We ran r2SCAN0 on CdLi2SiTe2Se2 (space group C2) and found that its computed band gap is 3.3 eV.
We ran BEEF-vdW on PdNiIr10 (space group I4/mmm) and found that its computed band gap is 0.0 eV.
We ran HSE06 on GaCuZr(11-20) surface (space group P-6m2) (d_slab = 4.1 Å) and found that its computed band gap is 0.0 eV.
We ran LDA on Ni3Mg2P(10-10) surface (space group P63/mmc) (d_slab = 12.7 Å) and found that its computed band gap is 0.0 eV.
We ran HISS on the (11-20) surface of KTlO2 (space group R-3m) (8.6 Å film) and found that its computed band gap is 3.1 eV.
When NaBH3(110) surface (space group P-1) (d_slab = 11.2 Å) is calculated with PBEsol, the computed band gap is 4.3 eV.
We ran PBEsol on the (001) surface of Sc2SbSe (space group Pnma) (20.2 Å film) and found that its computed band gap is 0.0 eV.
When a sheet of ScOCl (space group Pmmn) (2-layer) is calculated with r2SCAN+D3(BJ), the computed band gap is 4.8 eV.
We ran PBEsol on the (110) surface of TiIrO4 (space group I41md) (4.6 Å film) and found that its computed band gap is 0.0 eV.
When Pb4SnSTe4 (space group Cm) is calculated with r2SCAN, the computed band gap is 0.7 eV.
When AlCrMgO4 spinel (space group Imma) is calculated with HSE06 (remark: doubtful), the computed band gap is 2.2 eV.
When CuPt3Ni2Co4 (space group Cm) is calculated with r2SCAN, the computed band gap is 0.0 eV.